Simulation summary

HISS predicts that a •In≡As2O dangling bond with an added F, near the Al<sub>2</sub>O<sub>3</sub>/InAs(001) interface with In termination (InAs side of interface 2 with Al<sub>2</sub>O<sub>3</sub> (lower InAs(001) face, cation-terminated), distance 0.5 Å) (remark: one site in one model; shallow levels aren't counted; a lower structure may be missing; the passivant also bonds to other atoms; includes a wider rearrangement of the stack) has a stable charge across the gap of InAs of 0.00 e.